1. NaTi4S8 (F-43m): r²SCAN net magnetic moment 0.00 μB/atom
2. Co2Pt (C2/m): r²SCAN net magnetic moment 1.37 μB/atom
3. TaNbO5 (P21/m): r²SCAN net magnetic moment 0.00 μB/atom
4. Li2H4TeO6 (C2/m): optB88-vdW net magnetic moment 0.00 μB/atom